Simulation summary

Si(110) with H termination away from the reaction site, reaction H2Se(g) → SeH* + H* (dissociative adsorption) at two bonded surface atoms (bare Si and bare Si), 1.25 nm² simulation cell by HSE06-D3(BJ)//r²SCAN+rVV10 with a CCSD(T) cluster correction (remark: not checked against measurements) → adsorption energy before reaction (negative if bound) -0.81 eV, reaction energy (from the separated reactants to the product) -2.92 eV
amorphous SiO<sub>2</sub> with an areal OH density of 4.1 groups/nm², reaction (O)2Hf(NEtMe)2* + H2O → (O)2Hf(NEtMe)(OH)* + HNEtMe (co-reactant's ligand exchange; following O-H* + Hf(NEtMe)4 → O-Hf(NEtMe)3* + HNEtMe and then O-H* + O-Hf(NEtMe)3* → (O)2Hf(NEtMe)2* + HNEtMe; the grafted Hf is bonded to two O of the surface), 1.45 nm² simulation cell by ωB97M-V//r²SCAN+rVV10 (remark: not checked against measurements; one patch of a glass that a learned potential made; the reference surface relaxed to a lower form) → adsorption energy before reaction (negative if bound) -0.87 eV, reaction energy (from the separated reactants to the separated products) -0.20 eV, reaction energy (from the separated reactants to the separated products, at the best site found) -0.40 eV, reaction energy (from the separated reactants to the adsorbed products, before desorption) -1.43 eV, desorption energy of the gaseous product 1.23 eV